First-principles data

* Cu3SnF8 [C222]: r2SCAN computed VBM-to-CBM gap of the insulating spin channel 1.08 eV
* NaPbBrF$_{2}$ [P4mm]: r2SCAN splitting of the top two valence bands 0.13 eV
* Pt3Ge [Cmcm]: r2SCAN E$_{form}$ -0.24 eV/atom
* Bi(SH)S [Pnma]: r²SCAN shifted to the HSE06 gap + spin-orbit coupling computed offset of the absorption onset above the band gap 0.40 eV, E$_{onset}$ (direct absorption, α = 10/μm) 2.40 eV, direct-transition absorption coefficient α(589 nm) 1.5 per μm, ideal solar cell efficiency for a 0.5 μm thick absorber with direct absorption only 16.3 %
* ScZr$_{6}$Zn [Amm2]: r2SCAN D(E$_{F}$) 1.28 per eV per atom
* Pd$_{4}$Ag$_{3}$Zn$_{2}$ [C2/m]: r2SCAN interband ε$_{2}$ at 3 eV 9.1, interband ε$_{2}$ at 5 eV 4.8
* CaMgAu [Pnma]: r2SCAN E$_{form}$ -0.69 eV/atom
* LaMgPt$_{2}$ [R$\bar{3}$m]: r2SCAN bulk resistivity times mean free path along the axis where the product is largest 30.1 ×10⁻¹⁶ Ω m²
* C$_{6}$H$_{13}$N$_{3}$O$_{11}$P$_{2}$Zn$_{2}$ [P$\bar{1}$]: r²SCAN+rVV10 E$_{form}$ -1.03 eV/atom
* β-bismuth orthoniobate: r2SCAN G 48.6 GPa, E 123 GPa, Poisson's ratio 0.27, mass density 7.36 g cm⁻³, bulk modulus under hydrostatic loading 85.4 GPa, universal elastic anisotropy (A$_{U}$) 0.89; vs measured: BiNbO4 (phase not stated): density 7.297 g/cm³ (from XRD lattice parameters)
* Ca2Ni3AgSb4 [P-4m2]: r2SCAN λ at the reflectance dip 550 nm, R$_{min}$ at the reflectivity dip 29 %
* HfNiPtIn [F$\bar{4}$3m]: r2SCAN Hf 5d electron count per atom (filled states) 3.0, mean energy of the filled hafnium 5d states measured from the Fermi level -3.21 eV, Ni 3d electron count per atom (filled states) 8.9, mean energy of the filled nickel 3d states measured from the Fermi level -1.75 eV, Pt 5d electron count per atom (filled states) 8.9, mean energy of the filled platinum 5d states measured from the Fermi level -4.18 eV
* Mg$_{2}$AlSbO$_{6}$ [R3]: r²SCAN shifted to the HSE06 gap E$_{onset}$ (direct absorption, α = 1/μm) 5.32 eV, computed offset of the absorption onset above the band gap 0.13 eV, E$_{onset}$ (direct absorption, α = 10/μm) 5.89 eV, direct-transition absorption coefficient α(589 nm) 0.00 per μm, ideal solar cell efficiency for a 0.5 μm thick absorber with direct absorption only 0.0 %
* MnSc$_{2}$S$_{4}$ [C2/m]: r2SCAN ⟨q$_{Bader}$⟩(Mn) 1.30 e, ⟨q$_{Bader}$⟩(Sc) 1.86 e, ⟨q$_{Bader}$⟩(S) -1.26 e
* Rh$_{2}$Zn [C2/m]: r2SCAN E$_{form}$ -0.22 eV/atom
* ZrTa4Nb [P-3m1]: r2SCAN minimum Ta–Ta interatomic distance 2.87 angstrom, shortest Ta–Nb distance 2.89 angstrom, shortest Zr–Nb distance 2.89 angstrom